Simulation summary

crystal	system	theory	remark	result
bare Ru(0001)	Pt atom (in C9H15Pt; bonded to 8 C) of the adsorbed product of the step Pt(MeCp)Me3 → C9H15Pt* + H* (Pt(MeCp)Me3 dissociates at a C-H bond of the ring's methyl), coverage 0.99 per nm²	PBEsol ΔSCF on r2SCAN+rVV10 geometries	its lab check passed, but had no case like this; its calibration, in a metal, may not carry over; the product may have lower forms; a charge-transfer final state, so the main line may lie higher; less sure for a transition metal in a compound	Fermi-referenced Pt 4f7/2 XPS binding energy calibrated to a single measured peak 73.22 eV
bare Pt(111)	surface Pt atom (bonded to 9 Pt, and to Mo of the adsorbate; 0.1 Å below the adsorbate-free surface's top heavy atom) beside the adsorbed product of the step Mo(CO)6 → Mo(CO)5* + CO*, coverage 0.94 per nm²	r2SCAN ΔSCF on r2SCAN+rVV10 geometries	its lab check passed, but had no case like this; the program warned about the relaxation's electronic state; the product may have lower forms	Fermi-referenced Pt 4f7/2 XPS binding energy calibrated to a single measured peak 71.27 eV; E_B(Pt 4f7/2) − E_B(substrate Pt 4f7/2) 0.21 eV; Pt 4f7/2 BE shift from the substrate line (initial-state part only) 0.03 eV; final-state term of ΔE_B(Pt 4f7/2) relative to the substrate peak 0.18 eV
bare non-crystalline InGaZnO4	Pt atom (bonded to 8 C) of intact adsorbed Pt(MeCp)Me3, surface coverage 0.86 nm⁻²	PBEsol ΔSCF on r2SCAN+rVV10 geometries	its lab check passed, but had no case like this; one small patch, and a learned potential made the glass; its calibration, in a metal, may not carry over; less sure for a transition metal in a compound	platinum 4f7/2 ionisation energy referred to the adsorbate-free surface's vacuum level after calibration against a single measured line 79.29 eV